Simulation summary

BaCaBi2O4I2 (space group Amm2) / PBEsol / G_VRH: 21.72 GPa / aggregate Young's modulus Y (VRH): 55.40 GPa / highest Gamma-point phonon wavenumber of the calculated cell: 520.1 cm⁻¹ / E_mix (ref. CaBiO2I and BaBiO2I, both Cmcm): 11.10 meV/atom / Poisson's ratio (Voigt–Reuss–Hill average): 0.276 / aggregate compressional wave velocity VP: 3.243 km/s
Ga2S2Te (space group I4_1md) / PBEsol / G_VRH: 20.02 GPa / aggregate Young's modulus Y (VRH): 48.42 GPa / elastic tensor component C11: 58.91 GPa / elastic tensor component C12: 13.14 GPa / elastic tensor component C13: 13.51 GPa / elastic tensor component C33: 52.08 GPa
Sc3Pt2Au (space group P4/mmm) / PET-OMat-S (machine-learned potential) / G_VRH: 39.15 GPa / aggregate Young's modulus Y (VRH): 106.0 GPa / elastic tensor component C11: 158.1 GPa / elastic tensor component C12: 106.4 GPa / elastic tensor component C13: 99.23 GPa / elastic tensor component C33: 157.7 GPa
MgYIr4 (space group F-43m) / PET-OMat-S (machine-learned potential) / G_VRH: 70.12 GPa / aggregate Young's modulus Y (VRH): 188.0 GPa / elastic tensor component C11: 252.9 GPa / elastic tensor component C12: 168.1 GPa / elastic tensor component C44: 98.21 GPa / Poisson's ratio (Voigt–Reuss–Hill average): 0.341